Calculated properties

compound & space group & system & functional & remark & lowest thermodynamically stable charge state [e] \\
\hline
anosovite-type Ta3N5 & - & Pt replacing Ta (Pt(Ta)), on the 8f site with 6 N neighbours at a mean 2.09 Å & HSE & a further charge may be stable; a charge may not be stable & -3 \\
rhombohedral LaAlO3 & R-3c & Au on La's site & r2SCAN with HSE06 band edges & a charge may not be stable; a further charge may be stable & -4 \\
Al4Sb3As & P-43m & Ge replacing Al (Ge(Al)), an ordered alloy & DD-RSH-CAM & a lower state may be missing; a charge may not be stable; a further charge may be stable; this method missed its lab check & -1 \\
stibnite (Sb2S3) & - & interstitial Ru atom (Ru(i)) & r2SCAN+rVV10 with HSE06 band edges & a lower state may be missing & -4 \\